Computed values

LiUCoIr5 (P4/mmm)
functional: GGA-PBE
net magnetization: 0.0 Bohr magnetons per atom

Hf2 I1 S5 Sb1 (#12)
functional: r²SCAN+rVV10
net magnetization: 0.0 Bohr magnetons per atom

ordered Rb₀.₅K₀.₅Te (#189)
functional: r²SCAN
net magnetization: 0.0 Bohr magnetons per atom

Ba1 Mn2 Sn2 (#139)
functional: r²SCAN+rVV10
net magnetization: 0.0 Bohr magnetons per atom

YCuP2 (P4/nmm)
functional: r²SCAN
net magnetization: 0.0 Bohr magnetons per atom

GdHg (Pm-3m)
functional: GGA-PBE
net magnetization: 3.7 Bohr magnetons per atom

TlYS2 (P63/mmc)
functional: r²SCAN
net magnetization: 0.0 Bohr magnetons per atom

tetragonal K₂ReCl₆ (#128)
functional: r²SCAN+rVV10
net magnetization: 0.0 Bohr magnetons per atom

LiMgF3 (Im-3)
functional: r²SCAN
net magnetization: 0.0 Bohr magnetons per atom

Ba1 Pt1 Sn3 (#107)
functional: r²SCAN
net magnetization: 0.0 Bohr magnetons per atom

Gd1 Ir2 Si2 (#139)
functional: r²SCAN
net magnetization: 0.0 Bohr magnetons per atom

Ce1 Ru1 Tl1 (#129)
functional: r²SCAN
net magnetization: 0.0 Bohr magnetons per atom

hexagonal CoSe
functional: r²SCAN+rVV10
net magnetization: 0.7 Bohr magnetons per atom

Br3 I3 La1 Na3 (#146)
functional: r²SCAN+rVV10
net magnetization: 0.0 Bohr magnetons per atom

S11 Se1 V6 (#157)
functional: r²SCAN+rVV10
remark: the magnetic order is undecided
net magnetization: 0.3 Bohr magnetons per atom

F4 Mn2 O1 Zn1 (#44)
functional: r²SCAN+U
net magnetization: 0.0 Bohr magnetons per atom

Cu2Fe2SeS3 (C2)
functional: r²SCAN+rVV10
net magnetization: 0.0 Bohr magnetons per atom

O4 Rb1 Sr1 V1 (#63)
functional: GGA-PBE
net magnetization: 0.0 Bohr magnetons per atom

O4 Pt2 Th1 (#88)
functional: r²SCAN+rVV10
net magnetization: 0.0 Bohr magnetons per atom

CdI2-type MgCl₂
functional: r²SCAN+rVV10
net magnetization: 0.0 Bohr magnetons per atom

quadruple perovskite YCu₃Cr₄O₁₂
functional: r²SCAN+U
net magnetization: 0.0 Bohr magnetons per atom

KFeOF2 (P4/mmm)
functional: GGA-PBE
net magnetization: 0.0 Bohr magnetons per atom

Ir1 P1 Sb1 (#198)
functional: r²SCAN
net magnetization: 0.0 Bohr magnetons per atom

Mn1 Na3 O1 P1 (#129)
functional: r²SCAN
net magnetization: 0.0 Bohr magnetons per atom